amorphous HfO2 surface with OH at an areal density of 6.7 nm⁻², Hf atom (in C7H12HfNO; bonded to N, O and 5 C, and to 2 O of the surface) of the adsorbed product of the step O-Hf(C5H5)(NMe2)2* + H2O → O-Hf(C5H5)(NMe2)(OH)* + HNMe2 (earlier: HfCp(NMe2)3 binds at O-H and loses NMe2 as HNMe2), adsorbate coverage of 0.84 per nm² by r2SCAN on r2SCAN+rVV10 geometries (remark: one small patch, and a learned potential made the glass; the product may have lower forms) → ground-state Bader charge of Hf 2.43 e, final-state Bader charge of Hf, including the core-hole charge 2.45 e, Bader electron gain ΔN of the adsorbate in response to core ionization (overestimates the transferred charge) 0.31